Simulation summary

According to r2SCAN on r2SCAN+rVV10 geometries, a surface Ru atom (bonded to 2 H and 9 Ru, and to Si of the adsorbate; 0.1 Å above the adsorbate-free surface's top heavy atom; one of 2 alike) beside intact adsorbed SiF2 on Ru(0001), with a full layer of H in fcc hollows (coverage 0.99 per nm²) (remark: a bond of the surface opens) has a Bader charge of Ru (ground state) of -0.21 e, a Bader charge of Ru (with the core hole, counting its charge) of -0.50 e and a range of the initial-state Ru 3d5/2 shifts over the like atoms (highest less lowest) of 0.08 eV.